First-principles data

formula  case  method  remark  quadrupole coupling C_Q of ⁶⁷Zn [MHz]
amorphous InGaZnO4  Zn atom (bonded to 4 O; 2.54 Å from the defect) at an O vacancy holding two H (charge 0; as two H on metals; the missing O was bonded to 1 Ga and 3 Zn; nearest metals Zn at 1.7 Å, Zn at 1.9 Å, Zn at 2.5 Å, Ga at 3.1 Å and In at 3.4 Å)  HSE06 on r2SCAN geometries  such values missed their lab check; a learned potential made the glass  25.5